Computed values

r2SCAN predicts that wurtzite beryllium sulfide has an electron density of states mass of 0.68 m_e, an effective density of conduction states at 300 K of 1.4e+19 per cm³, a distance to the next conduction band of 4.16 eV, a hole mass of 0.97 m_e, a hole density of states mass of 1.6 m_e and an effective density of valence states at 300 K of 5e+19 per cm³.

r2SCAN+U+rVV10 gives Mn3VI8 [R-3m] an electron density of states mass of 3.4 m_e, an effective density of conduction states at 300 K of 1.6e+20 per cm³, a distance to the next conduction band of its spin of 0.00 eV, a hole mass of 1.9 m_e, a hole density of states mass of 3.8 m_e and an effective density of valence states at 300 K of 1.8e+20 per cm³.

r2SCAN gives TiMnIrSi [F-43m] an electron density of states mass of 1.0 m_e, an effective density of conduction states at 300 K of 2.6e+19 per cm³, a distance to the next conduction band of 0.55 eV, a hole mass of 0.52 m_e, a hole density of states mass of 1.0 m_e and an effective density of valence states at 300 K of 2.6e+19 per cm³.

r2SCAN gives TlCaHfF7 [Cmcm] an electron density of states mass of 1.8 m_e, an effective density of conduction states at 300 K of 6.1e+19 per cm³, a distance to the next conduction band of 0.67 eV, a hole mass of 6.6 m_e, a hole density of states mass of 8.0 m_e and an effective density of valence states at 300 K of 5.7e+20 per cm³.

r2SCAN+rVV10 predicts that K3Re2NCl10 [I4/mmm] has an electron density of states mass of 3.7 m_e, an effective density of conduction states at 300 K of 1.8e+20 per cm³, a distance to the next conduction band of its spin of 0.03 eV, a hole mass of 8.0 m_e, a hole density of states mass of 8.4 m_e and an effective density of valence states at 300 K of 6.1e+20 per cm³.

r2SCAN+rVV10 gives RbAtF [I4/mmm] an electron density of states mass of 0.74 m_e, an effective density of conduction states at 300 K of 1.6e+19 per cm³, a distance to the next conduction band of 2.50 eV, a hole mass of 0.87 m_e, a hole density of states mass of 4.0 m_e and an effective density of valence states at 300 K of 2e+20 per cm³.

r2SCAN+rVV10 predicts that C3H7NO7Zn [P212121] has an electron density of states mass of 7.4 m_e, an effective density of conduction states at 300 K of 5.1e+20 per cm³, a distance to the next conduction band of 0.00 eV, a hole mass of 3.8 m_e, a hole density of states mass of 5.6 m_e and an effective density of valence states at 300 K of 3.3e+20 per cm³.

r2SCAN+rVV10 predicts that Rb2LiGeBr5 [Cmc21] has an electron density of states mass of 1.8 m_e, an effective density of conduction states at 300 K of 6e+19 per cm³, a distance to the next conduction band of 0.03 eV, a hole mass of 1.5 m_e, a hole density of states mass of 2.2 m_e and an effective density of valence states at 300 K of 8.4e+19 per cm³.

r2SCAN+rVV10 gives K3TlBr4 [I4/mmm] an electron density of states mass of 0.93 m_e, an effective density of conduction states at 300 K of 2.3e+19 per cm³, a distance to the next conduction band of 0.05 eV, a hole mass of 0.55 m_e, a hole density of states mass of 1.5 m_e and an effective density of valence states at 300 K of 4.7e+19 per cm³.

r2SCAN gives CsCr5Se8 [C2/m] an electron density of states mass of 1.8 m_e, an effective density of conduction states at 300 K of 5.8e+19 per cm³, a distance to the next conduction band of its spin of 0.18 eV, a distance to the conduction bottom of the other spin of 0.79 eV, a hole mass of 1.6 m_e and a hole density of states mass of 2.3 m_e.

r2SCAN+rVV10 gives Ba2CaS3 [Immm] an electron density of states mass of 0.70 m_e, an effective density of conduction states at 300 K of 1.5e+19 per cm³, a distance to the next conduction band of 0.66 eV, a hole mass of 0.94 m_e, a hole density of states mass of 2.4 m_e and an effective density of valence states at 300 K of 9.3e+19 per cm³.

r2SCAN+rVV10 predicts that Tl4NpSe4 [C2/m] has an electron density of states mass of 6.2 m_e, an effective density of conduction states at 300 K of 3.9e+20 per cm³, a distance to the next conduction band of its spin of 0.01 eV, a distance to the conduction bottom of the other spin of 0.70 eV, a hole mass of 0.69 m_e and a hole density of states mass of 0.51 m_e.

r2SCAN+rVV10 predicts that LiAg2Br2Cl [Cmc21] has an electron density of states mass of 0.34 m_e, an effective density of conduction states at 300 K of 5.1e+18 per cm³, a distance to the next conduction band of 1.64 eV, a hole mass of 1.9 m_e, a hole density of states mass of 2.4 m_e and an effective density of valence states at 300 K of 9.3e+19 per cm³.

r2SCAN predicts that Ca6NbO8 [Fm-3m] has an electron density of states mass of 2.0 m_e, an effective density of conduction states at 300 K of 6.9e+19 per cm³, a distance to the next conduction band of its spin of 0.00 eV, a hole mass of 2.4 m_e, a hole density of states mass of 3.5 m_e and an effective density of valence states at 300 K of 1.7e+20 per cm³.

r2SCAN gives GdInTeO6 [P312] an electron density of states mass of 0.25 m_e, an effective density of conduction states at 300 K of 3.2e+18 per cm³, a distance to the next conduction band of its spin of 2.96 eV, a distance to the conduction bottom of the other spin of 0.10 eV, a hole mass of 6.9 m_e and a hole density of states mass of 9.0 m_e.

r2SCAN+rVV10 predicts that C5H5N3OS [P21/c] has an electron density of states mass of 2.1 m_e, an effective density of conduction states at 300 K of 7.8e+19 per cm³, a distance to the next conduction band of 0.00 eV, a hole mass of 8.8 m_e, a hole density of states mass of 11 m_e and an effective density of valence states at 300 K of 8.7e+20 per cm³.